First-principles data

Crystal, Case, Method, Remark, Result
amorphous In-Zn oxide (In:Zn = 2:1), "In atom (with a share of the trapped electrons; neighbours O at 2.08, 2.15, 2.19 and 2.35 Å; nearest metal In at 2.93 Å; 2.26 Å from the defect) at interstitial H (charge -1; as a hydroxyl; nearest metals Zn at 2.2 Å, In at 2.3 Å, In at 2.4 Å, In at 2.6 Å and Zn at 2.7 Å)", DFT (r2SCAN), "such values missed their lab check, which had only other elements; a learned potential made the glass; it may ionize in a larger cell; metals trap two of the electrons, and in HSE06 such forms are almost never as stable as charge +1; includes a lasting rearrangement of the glass", quadrupole coupling C_Q of ¹¹⁵In -285 MHz; field-gradient asymmetry η 0.73
amorphous InGaO_x (In/Ga = 2/1), "In atom (bonded to 5 O at 2.06 to 2.22 Å), quenched structure 6, no defects", r2SCAN with semicore states, "such values missed their lab check, which had only other elements; a learned potential made the glass; the sign means little, as η is near 1", quadrupole coupling C_Q of ¹¹⁵In 201 MHz
a-In–Ga–Zn–O with cation ratio In:Ga:Zn = 4:1:1, "In atom (bonded to 5 O; 3.53 Å from the defect) at an O vacancy holding one H (charge -1; as H on metal; the missing O was bonded to 1 In and 2 Ga; nearest metals Ga at 1.6 Å, In at 1.7 Å, Ga at 2.1 Å, In at 3.5 Å and In at 3.6 Å)", DFT (r2SCAN), "such values missed their lab check, which had only other elements; a learned potential made the glass; it may ionize in a larger cell; metals trap two of the electrons, and in HSE06 such forms are almost never as stable as charge +1; the sign means little, as η is near 1", quadrupole coupling C_Q of ¹¹⁵In -321 MHz; field-gradient asymmetry η 0.99
amorphous InZnO_x (In/Zn = 5/1), "In atom (bonded to 6 O at 2.12 to 2.32 Å), quenched structure 4, no defects", LAK on r2SCAN geometries, "such values missed their lab check, which had only other elements; a learned potential made the glass", quadrupole coupling C_Q of ¹¹⁵In 189 MHz